First-principles data

BaCoF6 (space group R-3m); DFT-PBEsol (remark: doubtful); modulus of rigidity (Hill average) 23.38 GPa; Young's modulus (Voigt–Reuss–Hill average) 61.69 GPa; elastic constant C11 87.20 GPa; elastic constant C12 41.52 GPa; elastic constant C13 33.09 GPa; elastic constant C33 126.3 GPa